Computed values

SrLaMgTaO6 (space group #12) by r²SCAN => E_f -3.4 eV per atom
potassium hexafluoroprotactinate(V) (KPaF6) (space group #163) by r2SCAN+rVV10 => E_f -3.8 eV per atom
lead manganite (PbMnO3) (space group #13) by r2SCAN+rVV10 => E_f -1.7 eV per atom
sodium ferrate(VI) (Na2FeO4) (space group #227) by r2SCAN+U => E_f -1.3 eV per atom [measured: Na2FeO4 (phase not stated): formation enthalpy -1.55 eV/atom]
LuYCl6 (space group R3) by r2SCAN+rVV10 => E_f -2.6 eV per atom
Ba2PdTeO6 (space group #225) by PBE => E_f -1.7 eV per atom
Sr2CoIrO6 (space group C2/m) by r²SCAN => E_f -2.0 eV per atom
Li2FeO2 (space group #166) by r²SCAN => E_f -1.6 eV per atom
Ba2NiRuO6 (space group Fm-3m) by r²SCAN => E_f -2.0 eV per atom
MoBr2F (space group #59) by r2SCAN+rVV10 => E_f -1.3 eV per atom
scandium sesquitelluride (Sc2Te3) (space group #70) by r²SCAN => E_f -1.4 eV per atom
dilead trioxide (Pb2O3) (space group #161) by optB86b-vdW => E_f -1.1 eV per atom [measured: Pb2O3 (P21/c): formation enthalpy -491.7 kJ/mol, or -1.019 eV/atom (298 K)]
CsLiCl2 (space group #123) by r²SCAN => E_f -2.0 eV per atom
K2Cr(BO3)2 (space group #166) by r2SCAN+rVV10 => E_f -2.4 eV per atom
TiCrGe (space group #189), non-spin-polarized by r²SCAN => E_f -0.3 eV per atom
SiH2(NH2)I (space group #12) by r2SCAN+D4 => E_f -0.4 eV per atom
AgAsS2 (space group #8) by PBE => E_f -0.1 eV per atom
PaRu2Si2 (space group #139) by r²SCAN => E_f -0.9 eV per atom
Rb2NiF4 (space group #139) by r²SCAN => E_f -2.7 eV per atom
CsTl2Br2Cl (space group #139) by r²SCAN => E_f -1.4 eV per atom
BaPdSi (space group #198) by PBE => E_f -0.7 eV per atom
DyMg5 (space group #11) by PBE => E_f 0.0 eV per atom
VMnH4 (space group P4/mmm) by r²SCAN => E_f -0.2 eV per atom
TlSb4F13 (space group #82) by PBE => E_f -2.3 eV per atom